Simulation summary

HSEsol predicts that arsenic at the silicon position neighboring an oxygen vacancy in α-quartz silica (ground-state structure at each charge state q) (remark: the supercell may bias an open shell's anisotropy; not checked against measurements) has a lowest principal elastic dipole moment at charge 0 (positive sign: defect expands the lattice) of -2.6 eV, an intermediate eigenvalue of the elastic dipole tensor in charge state 0 (positive for lattice expansion) of -1.9 eV and a largest principal value of the elastic dipole tensor in charge state 0 (positive for lattice expansion) of 2.6 eV.

PBEsol predicts that Ti-alloyed polar Pca2₁ Hf0.5Zr0.5O2 with Ti on 6.25% of cation sites ((111) film with ε_xx = ε_yy = 0% in the film plane, one Hf15Zr15Ti2O64 SQS supercell, homogeneous reversal, former spacer layers carrying the polarization afterwards and former polar layers acting as spacers) (remark: the same calculation in r2SCAN+rVV10 missed its lab check; another path to the same state is lower; real films switch at far lower fields) has an E_c (intrinsic, max. path slope, forward) of 11.2 MV/cm and a backward-switching intrinsic E_c, from the steepest gradient of the energy–polarization path of 10.5 MV/cm.

r2SCAN-D4//ωB97X-D3(BJ) predicts that the gas-phase dissociative ionization e⁻ + Hnacnac → CH3NHCCHC(CH3)NCH3⁺ + CH3 + 2 e⁻ (parent molecule: N,N'-dimethyl-2,4-pentanediimine (enamine)) has a thermochemical onset at 0 K of 10.00 eV.

transition-state theory on rev-vdW-DF2//r2SCAN+rVV10 (no better than guessing on published processes) predicts that the initial uptake of tetrakis(dimethylamido)hafnium after the inhibitor (dimethylamino)trimethylsilane (100 Pa; a full layer wherever it stays) on TiN(111) having a complete layer of O at the next N positions with H on one O in three, as against amorphous HfO2 with 6.7 OH/nm² (precursor pressure of 10 Pa) (remark: this method missed its lab check on sticking probabilities; first steps on ideal surfaces, not a film's selectivity; one patch of a glass that a learned potential made; the limits are for a further step that takes 1 s or no time; this approach missed its lab check on selectivity; uptake on HfO2 is rough; uptake on oxidised TiN is rough) has a lower limit of the base-10 logarithm of the rate of uptake on oxidised TiN relative to that on HfO2 at 150 °C of 7.3, a lower limit of the base-10 logarithm of the rate of uptake on oxidised TiN relative to that on HfO2 at 250 °C of 8.0, an upper limit of log10 of the uptake rate on oxidised TiN over that on HfO2 at 150 °C of 20.2 and an upper limit of log10 of the uptake rate on oxidised TiN over that on HfO2 at 250 °C of 18.4.

ωB97M-V/C-PCM//B3LYP-D4 gives the aqueous cleavage of the Si-Si bond of Si(OH)-Si at a corner of a ten-atom cage cut from silicon and capped with H, as on a (111) face (a cluster model of silicon) by OH⁻ (3 further explicit waters, etchant at 1 mol/L, direct path with no adduct) (remark: this method missed its lab check) a free energy of the pre-reaction complex with respect to the isolated reactants at 25 °C of -21.6 kJ mol⁻¹, a first-step activation free energy measured from the separated reactants (Si–O formation with Si–Si scission and H transfer, 25 °C) of 61.5 kJ mol⁻¹, a free energy at 25 °C of the bond-cleaved intermediate with a new group on the centre, relative to the isolated reactants of -9.0 kJ mol⁻¹, a relative free energy of the second transition structure (H transfer) at 25 °C, with the sum of the isolated reactants set to zero of 4.2 kJ mol⁻¹ and a ΔG(separated reactants → product complex) at 25 °C of -83.5 kJ mol⁻¹.

optB88-vdW//rev-vdW-DF2 gives splitting of chemisorbed CH3CHCH2 into adsorbed CH3CHCH and a hydrogen adatom on Si-terminated TaSi2(10-12) (remark: the same calculation in rev-vdW-DF2 missed its lab check) an intrinsic activation energy of the surface step, from the adsorbed reactant of 0.76 eV and a TS energy vs. gas-phase reactant of -0.23 eV.

r2SCAN gives TiSi2 (Fddd) (C54 structure, axes b < a < c, in tension along [001], other stresses relaxed) a transverse strain ε_[100] under an applied tensile strain of 1% of 0.0 %, a transverse strain ε_[100] under an applied tensile strain of 2.5% of -0.1 %, a transverse strain ε_[100] under an applied tensile strain of 5% of -0.3 % and a transverse strain ε_[100] under an applied tensile strain of 7.5% of -0.5 %.

r2SCAN+rVV10 gives a C atom (in C14H16Ru; bonded to 3 C and Ru; one of 2 alike) of reacted Ru(EtCp)2 (split into C14H16Ru (on Ru) and 2 × H (on Ru)) on clean Ru(0001) (at a coverage of 0.99/nm²) (remark: other products may be lower) a smallest bonded C–C distance of 1.42 Å, a maximum C–C bond length of 1.50 Å, a d(C–Ru) of 2.21 Å and a height h above the top non-H atom of the adsorbate-free slab of 4.0 Å.